{"compound": "C40 WSi₂", "method": "HSE06", "calculated band gap Eg [eV]": 0.5, "experimental value": "WSi2 (hexagonal, P6222): band gap 0.4 eV (film, thermal gap from intrinsic region above 800 K, metastable phase, sheet resistivity vs temperature)"}
{"compound": "Ag₄Ni", "space_group": "C2/m", "method": "PBEsol", "E_form [eV per atom]": 0.1}